First-principles data

Formula & Case & Functional & Remark & Maximum N-Hf-S angle [deg] \\
\hline
gaseous Hf(NMe2)3(SMe)⁻ & doublet, anion of: tris(dimethylamido)(methanethiolato)hafnium & ωB97X-D3(BJ) & the ion is at best metastable & 138 \\